Computed values

- La3ZnAl3Si2 in P-62m: PBEsol K_0 76 GPa
- D019 Ni3Sn, (0001)-plane biaxial strain: +0.8%: PBEsol density of states within about 0.2 eV of the Fermi energy 0.605 states/eV per atom, E_strain 1.660 meV/atom, average in-plane stress (σ_xx + σ_yy)/2 (tensile > 0) 2.601 GPa